formula, space group, theory, calculated band gap [eV]
AgFeCl6 (silver iron chloride), "P2/m, #10", r2SCAN+rVV10, 0.55
Ba2AuTaO6 (barium gold tantalum oxide), "I4/mmm, #139", DFT-HSE06, 2.36
K2TiO3 (potassium titanium oxide), "Cmcm, #63", an optimally tuned hybrid, 6.27
CdCO3, R32, an optimally tuned hybrid with spin-orbit coupling, 6.07
CsGaBr3, Fm-3m, r2SCAN+rVV10, 0.78
TlAgS, P4/nmm, DFT-HSE06, 1.22
MnF3 (manganese fluoride), "Pm-3m, #221", DFT-HSE06, 0.57
ScMn4Zn4Ga4 intermetallic, "I4/mmm, #139", DFT-r2SCAN, 0.00